Calculated properties

Task: estimate the r2SCAN+rVV10 result for AcAlF6 (R-3m).
Answer: average volume per atom 12.1 A^3/atom

Q: What does PBE give for YAsSe (#62)?
A: The net spin moment is 0.00 μB per atom.